First-principles data

With r2SCAN with spin–orbit coupling, we obtain for holes in NaSH (P21/m) a Seebeck coefficient (1e+18 cm⁻³ doping, 600 K) of 780 μV/K, a Seebeck coefficient (1e+19 cm⁻³ doping, 600 K) of 581 μV/K, a Seebeck coefficient (1e+20 cm⁻³ doping, 600 K) of 384 μV/K and a Seebeck coefficient (1e+21 cm⁻³ doping, 600 K) of 195 μV/K. Calculations on free carriers (electrons) in ZnSiAsP (Cc) with HSE06 with spin–orbit coupling yield a Seebeck coefficient (1e+18 cm⁻³ doping, 600 K) of -557 μV/K, a Seebeck coefficient (1e+19 cm⁻³ doping, 600 K) of -363 μV/K, a Seebeck coefficient (1e+20 cm⁻³ doping, 600 K) of -191 μV/K and a Seebeck coefficient (1e+21 cm⁻³ doping, 600 K) of -67 μV/K. Calculations on electrons in Li3TaO4 (P2/c) with r2SCAN with spin–orbit coupling yield a Seebeck coefficient (1e+18 cm⁻³ doping, 600 K) of -738 μV/K, a Seebeck coefficient (1e+19 cm⁻³ doping, 600 K) of -540 μV/K, a Seebeck coefficient (1e+20 cm⁻³ doping, 600 K) of -346 μV/K and a Seebeck coefficient (1e+21 cm⁻³ doping, 600 K) of -168 μV/K. Calculations on free carriers (electrons) in PbCl2-type ThS2 with r2SCAN with spin–orbit coupling yield a Seebeck coefficient (1e+18 cm⁻³ doping, 600 K) of -552 μV/K, a Seebeck coefficient (1e+19 cm⁻³ doping, 600 K) of -355 μV/K, a Seebeck coefficient (1e+20 cm⁻³ doping, 600 K) of -169 μV/K and a Seebeck coefficient (1e+21 cm⁻³ doping, 600 K) of -45 μV/K. Calculations on valence-band holes in SrAgSF (P4/nmm) with HSE06 with spin–orbit coupling yield a Seebeck coefficient (1e+18 cm⁻³ doping, 600 K) of 707 μV/K, a Seebeck coefficient (1e+19 cm⁻³ doping, 600 K) of 508 μV/K, a Seebeck coefficient (1e+20 cm⁻³ doping, 600 K) of 310 μV/K and a Seebeck coefficient (1e+21 cm⁻³ doping, 600 K) of 117 μV/K. With HSE06 with spin–orbit coupling, we obtain for electrons in BaSe2F10 (C2/c) a Seebeck coefficient (1e+18 cm⁻³ doping, 600 K) of -744 μV/K, a Seebeck coefficient (1e+19 cm⁻³ doping, 600 K) of -545 μV/K, a Seebeck coefficient (1e+20 cm⁻³ doping, 600 K) of -348 μV/K and a Seebeck coefficient (1e+21 cm⁻³ doping, 600 K) of -154 μV/K. With r2SCAN with spin–orbit coupling, we obtain for free carriers (electrons) in YScN2 (R-3m) (remark: The undoped crystal's own electrons and holes change the coefficient by 10 μV/K or more up to 10¹⁸ per cm³ at 600 K and up to 10¹⁹ at 900 K, and the second set's often at heavier doping and lower temperature too. Those values hang on the gap, and on giving electrons and holes the same relaxation time. r2SCAN usually makes a gap too narrow. HSE06 gives these bands a gap of 0.94 eV) a Seebeck coefficient (1e+18 cm⁻³ doping, 600 K) of -325 μV/K, a Seebeck coefficient (1e+19 cm⁻³ doping, 600 K) of -334 μV/K, a Seebeck coefficient (1e+20 cm⁻³ doping, 600 K) of -158 μV/K and a Seebeck coefficient (1e+21 cm⁻³ doping, 600 K) of -46 μV/K. With HSE06 with spin–orbit coupling, we obtain for electrons in Sr5Ga6O14 (P21/c) a Seebeck coefficient (1e+18 cm⁻³ doping, 600 K) of -456 μV/K, a Seebeck coefficient (1e+19 cm⁻³ doping, 600 K) of -262 μV/K and a Seebeck coefficient (1e+20 cm⁻³ doping, 600 K) of -100 μV/K. Calculations on holes in BaY6Si3B6O24F2 (P3m1) with r2SCAN with spin–orbit coupling (remark: The holes are so heavy that they may hop rather than move in bands, which the calculation assumes) yield a Seebeck coefficient (1e+18 cm⁻³ doping, 600 K) of 855 μV/K, a Seebeck coefficient (1e+19 cm⁻³ doping, 600 K) of 657 μV/K, a Seebeck coefficient (1e+20 cm⁻³ doping, 600 K) of 458 μV/K and a Seebeck coefficient (1e+21 cm⁻³ doping, 600 K) of 258 μV/K. With r2SCAN with spin–orbit coupling, we obtain for valence-band holes in I-Cu2WS4 a Seebeck coefficient (1e+18 cm⁻³ doping, 600 K) of 722 μV/K, a Seebeck coefficient (1e+19 cm⁻³ doping, 600 K) of 524 μV/K, a Seebeck coefficient (1e+20 cm⁻³ doping, 600 K) of 328 μV/K and a Seebeck coefficient (1e+21 cm⁻³ doping, 600 K) of 147 μV/K. Calculations on valence-band holes in HgCd3Te4 (P-43m) with r2SCAN with spin–orbit coupling (remark: The undoped crystal's own electrons and holes change the coefficient by 10 μV/K or more up to 10¹⁸ per cm³ at 600 K and up to 10¹⁹ at 900 K, and the second set's often at heavier doping and lower temperature too. Those values, of which some even have their sign reversed, hang on the gap, and on giving electrons and holes the same relaxation time. r2SCAN usually makes a gap too narrow. HSE06 gives these bands a gap of 0.82 eV) yield a Seebeck coefficient (1e+18 cm⁻³ doping, 600 K) of 513 μV/K, a Seebeck coefficient (1e+19 cm⁻³ doping, 600 K) of 356 μV/K, a Seebeck coefficient (1e+20 cm⁻³ doping, 600 K) of 173 μV/K and a Seebeck coefficient (1e+21 cm⁻³ doping, 600 K) of 61 μV/K. With HSE06 with spin–orbit coupling, we obtain for free carriers (electrons) in Pb2HgO2Cl2 (C2/m) a Seebeck coefficient (1e+18 cm⁻³ doping, 600 K) of -539 μV/K, a Seebeck coefficient (1e+19 cm⁻³ doping, 600 K) of -345 μV/K, a Seebeck coefficient (1e+20 cm⁻³ doping, 600 K) of -181 μV/K and a Seebeck coefficient (1e+21 cm⁻³ doping, 600 K) of -79 μV/K.